DFT results

compound, space group, theory, result, measured
La6P2N, "P21/c, monoclinic", r2SCAN+rVV10, magnetic moment per atom 0.0 μ_B/atom, -
Ba2In2Se5, "Pbca, orthorhombic", r2SCAN+rVV10, energy separation between the two highest valence bands 0.00 eV, -
Ti2RhAl, "F-43m, cubic", r²SCAN, Fermi-level DOS projected onto Ti 3d orbitals (per eV per Ti atom) 1.11; Fermi-level DOS projected onto Rh 4d orbitals (per eV per Rh atom) 0.45; Fermi-level DOS projected onto Al 3p orbitals (per eV per Al atom) 0.13, -
ScMg4Au5, P4/mmm, r²SCAN, elastic shear modulus 37.3 GPa; elastic modulus 98.8 GPa; Poisson ratio 0.33; crystal density 10.5 g/cm^3; incompressibility K 94.2 GPa; universal anisotropy factor AU 1.2, -
CaLaMg2Co, P4/mmm, r²SCAN, size of the La NMR quadrupolar coupling CQ 42.3 MHz; highest zero-field quadrupole resonance frequency of the La nuclei 9.06 MHz; Vzz at the Mg nucleus -2.85 ×10²¹ V/m²; ηQ(Mg) 0.21; size of the Mg NMR quadrupolar coupling CQ 13.7 MHz; highest zero-field quadrupole resonance frequency of the Mg nuclei 4.07 MHz, -
Sr3MgPt3, "Cmcm, orthorhombic", r²SCAN, calculated energy gap including spin-orbit interaction 0.00 eV, -
CuNiF4, Cmmm, HSE, "calculated smallest direct band-gap energy Eg,dir 3.68 eV", -
PbTa2V2O11, "R-3m, rhombohedral", r2SCAN shifted to the HSE06 gap, threshold energy for direct absorption of 1 per micrometer 4.36 eV; calculated excess of the optical onset over the energy gap 0.22 eV; threshold energy for direct absorption of 10 per micrometer 4.75 eV; α at 589 nm (direct transitions only) 0.00 per μm; limiting efficiency of a 0.5-micrometre-thick solar cell based on the direct absorption spectrum 0.0 %, -
MgPt2In4, "R-3m, rhombohedral", r²SCAN, mean net atomic charge of Mg from Bader analysis 1.49 e; mean net atomic charge of Pt from Bader analysis -1.59 e; mean net atomic charge of In from Bader analysis 0.42 e, -
C10H12CuN6S2, "P21/c, monoclinic", r2SCAN+rVV10, mean net atomic charge of Cu from Bader analysis 1.18 e; mean net atomic charge of C from Bader analysis 0.54 e; mean net atomic charge of N from Bader analysis -1.36 e; mean net atomic charge of H from Bader analysis 0.10 e; mean net atomic charge of S from Bader analysis 0.21 e, -
zinc silicate phase III, -, GW (G₀W₀@r2SCAN), "calculated smallest direct band-gap energy Eg,dir 5.81 eV; quasi-particle pole strength at the valence band top 0.79; renormalisation factor Z at the conduction-band minimum 0.85; calculated energy gap including spin-orbit interaction 5.81 eV; calculated minimum vertical band gap in the presence of SOC 5.81 eV", "Zn2SiO4 (willemite, R-3): band gap 5.4 eV"
HoNi4As2, "P42/mnm, tetragonal", r²SCAN, small-sphere absorption in water over the 400–700 nm range 21 μm²/μm³; small-sphere absorption in water over the 700–1350 nm range 6.6 μm²/μm³, -